With HSE06, we obtain for gamma-molybdenum monocarbide (biaxial ε_∥ = +1%, (0001) plane) (remark: without LO-TO splitting) a top zone-centre optical mode of 612 cm-1. With PET-MAD-S 1.6 (machine-learned potential), we obtain for tetragonal Cu2MgS2Se (space group I-4m2) a volume per atom of 20.0 Å³ per atom. Calculations on orthorhombic Al5NbTi2 (space group Pmmm) with r²SCAN+rVV10 yield a density of states N(E) averaged over approximately E_F ± 0.2 eV of 0.395 states/eV per atom. Calculations on tetragonal AgPtTi (space group I4mm) with HSE06 yield a density of states N(E) averaged over approximately E_F ± 0.2 eV of 0.306 states/eV per atom and a mean Fermi velocity ⟨v_F⟩ of 5.408 10⁵ m/s. Calculations on tetragonal Ag2CaS4Sn (space group I-42m) with HSE06 yield a ΔH_f of -0.78 eV/atom. With r2SCAN, we obtain for hexagonal NSY2 (space group P63/mmc) a density of states N(E) averaged over approximately E_F ± 0.2 eV of 0.350 states/eV per atom. With HSE06, we obtain for monoclinic Ag2HgS2Se2Si (space group C2) a calculated min. direct gap of 1.373 eV. With PET-OMAD-S (machine-learned potential), we obtain for MoAs (space group P-6m2) an incompressibility of 186 GPa. With bond-order (force field), we obtain for zinc blende cadmium selenide (biaxial ε_∥ = -1%, (110) plane) (remark: without LO-TO splitting) a top zone-centre optical mode of 231 cm-1. Experimentally, unstrained CdSe (zincblende, F-43m) has a zone-centre TO phonon of 169 cm⁻¹ (300 K). With vdW-DF3-opt2, we obtain for tetragonal CsLiNaS4Ta (space group I-4) (P = 2 GPa) a volume per atom of 25.3 Å³ per atom. With r2SCAN, we obtain for monoclinic AuNaPbTe2 (space group P2/c) a ΔH_f of -0.56 eV/atom. Calculations on ErAuCu4 (space group F-43m) (+2.4% biaxial strain in the (001) plane, other dimensions held) with rMS-RPBEl yield a calculated energy band gap of 0.00 eV. Calculations on monoclinic InN3ScY (space group P2/m) with PBEsol (remark: doubtful) yield an ε(0) of 95.7. Calculations on monoclinic CdSSe2TeZn3 (space group Cm) with PBEsol+D3 (remark: doubtful: it includes the strain energy of another functional's geometry) yield a ΔH_f of -0.55 eV/atom. With PBEsol, we obtain for orthorhombic ordered HgSe0.25Te0.75 (space group Amm2) (remark: without LO-TO splitting) a top zone-centre optical mode of 152 cm-1. With r2SCAN, we obtain for rhombohedral Al2GaLu2N5 (space group R-3m) (-1.2% uniaxial strain parallel to [1-100]) (remark: without LO-TO splitting) a top zone-centre optical mode of 734 cm-1.